{"compound": "monoclinic Pd5In", "space_group": "#12", "method": "r²SCAN", "average Bader charge of Pd [e]": -0.17, "average Bader charge of In [e]": 0.87}
{"compound": "BiFe2PaO8", "space_group": "I-4m2", "method": "r2SCAN+U", "average Bader charge of Bi [e]": 2.57, "average Bader charge of Fe [e]": 1.85, "average Bader charge of Pa [e]": 3.06, "average Bader charge of O [e]": -1.17}